Calculated properties

crystal & space group & case & theory & remark & result \\
\hline
gaseous InMe(NMe2)⁺ & - & singlet, cation of: (dimethylamido)(methyl)indium & ωB97X-D3(BJ) & - & In-C distance (center to ligand) 2.073 Å; In-N distance 1.930 Å; C-In-N angle 180 degrees \\
gaseous BiCl2⁺ & - & singlet, cation of: bismuth dichloride & ωB97X-D3(BJ) & - & harmonic wavenumber (mode 1 of 3 in ascending order) 130 cm-1; harmonic wavenumber (mode 2 of 3 in ascending order) 407 cm-1; harmonic wavenumber (mode 3 of 3 in ascending order) 423 cm-1 \\
half-Heusler MgNiBi & - & - & r2SCAN + Boltzmann transport with electron-phonon scattering & this method missed its lab check & phonon-limited resistivity at 295 K 9.95 μΩ cm; electron mean free path at 295 K, as ρλ over the phonon-limited resistivity 11.3 nm \\
bare (110)-oriented surface of rutile-structured SnO₂ & - & surface Sn atom (bonded to 5 O, and to Cl of the adsorbate; 1.3 Å below the adsorbate-free surface's top heavy atom) beside the adsorbed product of the step HfCl4 → HfCl3* + Cl*, surface coverage 0.78 nm⁻² & PBEsol ΔSCF on r2SCAN+rVV10 geometries & its lab check passed, but had no case like this; its calibration, in a metal, may not carry over; the product may have lower forms & core-level Sn 3d5/2 binding energy (from the vacuum level of the adsorbate-free surface, calibrated to one measured line) 492.81 eV \\
monoclinic (P21/c) ZrO2 with Fe on 12.5% of the cation sites and compensating vacancies on 3.12% of the O sites & - & stress-free, one quasi-random Zr28Fe4O62 cell & LDA & not checked against measurements & calculated band gap (counting any defect levels) 0.56 eV \\
a-Al₂O₃ functionalized with OH at 7.2 groups/nm² & - & C atom (bonded to 3 H and C) of intact adsorbed EtSH, surface coverage 0.90 nm⁻² & PBEsol ΔSCF on r2SCAN+rVV10 geometries & not checked against measurements; one small patch, and a learned potential made the glass; the surface is metastable, as it has a lower form & core-level C 1s binding-energy shift (relative to C bonded to 3 H and C in gaseous EtSH) -0.73 eV \\
SiF₄* → SiF₃* + F* on Si-terminated tetragonal MoSi₂(112) with 14.5 F/nm² preadsorbed & - & simulation cell of 1.24 nm² in the surface plane & optB88-vdW//rev-vdW-DF2 & the same calculation in rev-vdW-DF2 missed its lab check on clean surfaces' barriers; the layer has a lower arrangement that the search missed; the surface itself rearranges; counts from the reactant's rearranged layer; the top may be too high, as its layer is in a higher form than the reactant's; may include a further rebuilding of the surface; only an estimate, as no saddle converged & energy of the transition state relative to the gas-phase reactant 2.88 eV; energy of the transition state less that on the clean surface, both relative to the gas 2.37 eV \\
SiO₂/Si(110) & - & Si dangling bond (backed by three Si, a centre of the Pb family) near the interface, 0.9 Å into the Si from interface 1, total charge 0, reaction: Si• + NH3 → Si-NH2 + H & RPBE & one path at one site in one model; the released atom ends up bonded, not free; an end point may not be fully relaxed; not checked against measurements & energy of the final state relative to the neutral dangling bond alone and NH3 in the gas 1.15 eV \\
Sn at the Σ3 (110) twist grain boundary in bcc Mo & - & most stable site, one solute atom per 0.84 nm² & r2SCAN & - & shortest Sn-Mo distance from the solute 2.75 Å; Bader charge of the Sn solute -0.24 e; Voronoi volume of the Sn solute 16.8 Å³ \\
Si₂N₂O & Cmc2₁, no. 36 & complex of a C-on-N substitution and a N vacancy (CN–VN), charge +3, spin 1/2, about C1 symmetry, nucleus: N with 3 Si at 1.64 to 1.76 Å, 2.88 Å from the atom with the most spin & HSE06 & - & principal ¹⁴N hyperfine value (smallest in size) 4.30 MHz; principal ¹⁴N hyperfine value (middle in size) 4.44 MHz; principal ¹⁴N hyperfine value (largest in size) 9.97 MHz; core-polarization part of the isotropic ¹⁴N hyperfine coupling -1.61 MHz \\
gas-phase reaction SbBr3 + H2O → SbBr2(OH) + HBr & - & - & PBE0-D3(BJ) & - & magnitude of the transition state's imaginary frequency 456 cm-1; O-H distance in the transition state (breaking bond) 1.333 Å; Sb-Br distance in the transition state (breaking bond) 3.237 Å; Br-H distance in the transition state (forming bond) 1.595 Å; Sb-O distance in the transition state (forming bond) 2.033 Å \\
adsorbed SF₆ on rutile TiO₂(110) after fluorination to 5.2 terminal plus 5.2 bridging F per nm² & - & non-dissociative adsorption, θ = 0.87 nm⁻² & rev-vdW-DF2//r2SCAN+rVV10 & not checked against measurements; depends on the slab's thickness; the surface is metastable, as it has a lower form & adsorption energy (negative if bound) -0.17 eV \\
Er-doped zinc-blende GaN (8.33% of cations replaced) & - & 0 GPa, Ga₄₄Er₄N₄₈ quasirandom supercell, single configuration & LDA & not checked against measurements & energy relative to the wurtzite phase 20.8 meV per formula unit \\
the reaction Ir(cod)* → Ir* + cod* on Al/Ir-terminated IrAl(110) & - & cod: 1,5-cyclooctadiene & optB88-vdW//rev-vdW-DF2 & the same calculation in rev-vdW-DF2 missed its lab check; a much lower path may exist; DFT didn't follow the whole path & activation barrier from the adsorbed reactant 2.52 eV \\
a-In–Ga–Zn–O with cation ratio In:Ga:Zn = 1:3:2 & - & O atom (neighbours Ga at 1.90 Å (which has 5 O), Ga at 1.96 Å (5 O), Zn at 2.03 Å (4 O), Zn at 2.12 Å (5 O); 2.67 Å from the defect) at interstitial H (charge 0; as H on metal; nearest metals Zn at 1.6 Å, Ga at 2.5 Å, Zn at 2.8 Å, Ga at 3.0 Å and In at 3.2 Å) & LAK on r2SCAN geometries & a learned potential made the glass; the structure isn't a minimum in HSE06; this form is never the stable one in HSE06 & isotropic ¹⁷O hyperfine coupling -35.6 MHz; principal ¹⁷O hyperfine value (smallest in size) -19.5 MHz; principal ¹⁷O hyperfine value (middle in size) -19.7 MHz; principal ¹⁷O hyperfine value (largest in size) -67.5 MHz \\
P-doped 2H-WS₂ (P63/mmc) with 1.56% of S sites substituted (5.7×10²⁰ cm⁻³) & - & bulk layered compound, periodic impurities in the neutral charge state, lattice vectors from r2SCAN+rVV10 before doping, SOC off & HSE06 on r2SCAN+rVV10 geometries & not checked against measurements & Fermi level below the valence band edge 0.352 eV; Fermi level below the conduction band edge 1.822 eV \\
first transition state in the aqueous cleavage of the Si-O bond of Si(C2H5)(OH)2-OSiH3 (a cluster model of a low-k film or a silane's monolayer) by water (helped by H3PO4) & - & 3 further explicit waters, etchant at 1 mol/L, associative path; at this point: Si-O forms & ωB97M-V/SMD//B3LYP-D4 & - & Si-O Wiberg bond order (bond to the leaving group) 0.63; intrinsic atomic orbital charge on the central Si 1.78 e; intrinsic atomic orbital charge on the leaving O -1.01 e; Si-O Wiberg bond order (forming bond) 0.20 \\
the aqueous cleavage of the Si-O bond of SiF3-OSi(OH)3 (a cluster model of SiO2) by water (helped by NH3) & - & 3 further explicit waters, etchant at 1 mol/L, associative path & PBE0-D3(BJ)/SMD//B3LYP-D4 & this method missed its lab check; the change with temperature is unreliable & log10 of the Eyring rate per bond in s⁻¹ (80 °C, 1 mol/L of etchant) 3.1 \\
alpha-AlF3 & R-3c & Sb on Al's site & HSE06 & a charge may not be stable & emission width at 300 K (electron capture at charge +1) 1.04 eV \\
Si–Si cleavage in SiH₃-SiH₃ (Si cluster model, etching species: HCl, solvent: water) & - & direct reaction with 1 M pre-associated etchant without forming an adduct, 3 extra explicit solvent waters & ωB97M-V/SMD//B3LYP-D4 & this method missed its lab check; a structure keeps a stray imaginary mode & electronic energy of the product complex relative to the separated reactants -73.4 kJ/mol \\
clean Cu(111) & - & reaction Zr(NMe2)4 → C8H23N4Zr* + H* (by C-H scission; Zr(NMe2)4 = tetrakis(dimethylamido)zirconium) at a full inhibitor layer of acetic acid (bound by AcOH → C2H3O2* + ½ H2; 6.7 per nm²), less one molecule per cell,, supercell area 1.48 nm², p_gas = 10 Pa & transition-state theory on r2SCAN+rVV10 & not checked against measurements; an unconfirmed saddle; the inhibitors move aside, over an unknown barrier; with estimated vibrations & Arrhenius activation energy of the reaction from the adsorbed state (250 °C) 0.37 eV; log10 of the prefactor of the reaction from the adsorbed state in s⁻¹ (250 °C) 10.7; log10 of the rate constant of the reaction from the adsorbed state in s⁻¹ (250 °C) 7.1; log10 of the reverse rate constant in s⁻¹ (250 °C) 6.6; log10 of the reaction probability per collision (250 °C) -4.2 \\
phosphorus-doped oxide (PSG) with 1 P per 8 Si (Si₃₂P₄O₇₄ cell) & - & reaction P=O + NH3 → P(NH2)-OH of one molecule with one P=O bond, at one 1.45 Å bond picked for a low transition state and for a low product, with the attacked P bonded to 4 O, and the double bond's O to 1 P & r2SCAN+rVV10 & the glass is a bond-switching model & zero-point correction to the transition-state energy (relative to the free gas and the empty glass) 0.01 eV; zero-point correction to the reaction energy (from the free gas and the empty glass) 0.12 eV \\
gaseous Ru(C2Me2)(CO)3⁺ & - & doublet, cation of: (2-butyne)tricarbonylruthenium & ωB97X-D3(BJ) & - & Hirshfeld spin population on each carbonyl ligand 0.00 \\
clean MgO(100) with adsorbed SiH₃(NiPr₂) & - & non-dissociative adsorption, θ = 0.71 nm⁻² & r2SCAN+rVV10 & - & deformation energy of the surface 0.46 eV; deformation energy of the adsorbate 2.21 eV; interaction energy of the deformed adsorbate and surface -3.75 eV; nonlocal dispersion term of the adsorption energy -0.51 eV \\